Simulation summary

r²SCAN predicts that orthorhombic ordered In0.5Al0.5Sb0.5As0.5 (space group #31) has a heat of formation of -0.36 eV atom⁻¹.
PBE predicts that a freestanding sheet of ordered Sn0.75Ge0.25SSe has a heat of formation of -0.28 eV atom⁻¹.
MACE-MPA-0 (machine-learned potential) predicts that tetragonal Co2PdNi2 (space group #107) has a heat of formation of 0.05 eV atom⁻¹.
revTPSS gives Be4La2YScO10 (space group P1) (remark: doubtful: it includes the strain energy of another functional's geometry) a heat of formation of -3.10 eV atom⁻¹.